Computed values

orthorhombic Cu3AsS4 was studied in HSE06, where its density of states N(E) averaged over approximately E_F ± 0.4 eV equals 0.013 states/eV per atom. Within mBJ, a neutral nitrogen vacancy defect (VN) (next to 2 Al and 2 B) in AlBN2 (space group #115) (32-site supercell) (remark: doubtful) is found to have a computed maximum bandgap in the neighbourhood of the Fermi energy of 1.992 eV. Phosphorus incorporated on the selenium sublattice (PSe) (site 1 of 4) in 4H-NbSe2 (space group #187) (1 out of 24) was studied in TM, where its density of states N(E) averaged over approximately E_F ± 0.4 eV equals 0.726 states/eV per atom. A sheet of Sc2Se3 (space group #166) (2 layers thick) was studied in sX-LDA, where its computed lowest direct band-gap energy E_dir equals 2.680 eV. In the lab, bulk Sc2Se3 (Fddd) shows a band gap of 2.13 eV. Within r2SCAN+rVV10, a sheet of BiTe2Br4 (space group P-1) (1 layer) is found to have an IP of 6.72 eV. Within HSE12+SOC, Cr2WTiN2(110) (space group #99) (film thickness 4.1 Å) (remark: doubtful: it includes the strain energy of another functional's geometry) is found to have a surface formation energy of 2.24 J m⁻². Within PBEsol, rutile IrO2(100) (film thickness 6.7 Å) is found to have a surface formation energy of 2.25 J m⁻². Nickel incorporated on the copper sublattice (NiCu) (site 4 of 4) in Al3Cu4PtCo2 (space group #156) (1 out of 12) was studied in r2SCAN+rVV10 (remark: doubtful: it includes the strain energy of another functional's geometry), where its substitution energy E_sub equals -0.14 eV. Within HISS, GaIn3PSb3(11-20) (space group #160) (film thickness 8.8 Å) is found to have an electron affinity χ of 3.64 eV. Antimony incorporated on the tellurium sublattice (SbTe) (next to 2 Ti and 1 Zr) in TiZrSe3Te (space group #6) (1 out of 4) was studied in r2SCAN+D3(BJ), where its lattice parameter a equals 6.397 Å, its b equals 3.695 Å, its c-axis lattice parameter equals 12.59 Å, its average bond length at the dopant site (3 nearest neighbors) equals 2.900 Å and its change in cell volume per atom equals -0.788 %. Within HISS, InAg2Zr(110) (space group #225) (film thickness 7.1 Å) is found to have a density of states N(E) averaged over approximately E_F ± 0.2 eV of 0.477 states/eV per atom. Co2IrHf2(100) (space group #127) (film thickness 9.9 Å) was studied in LDA, where its magnetic moment per atom equals 0.21 Bohr magnetons per atom.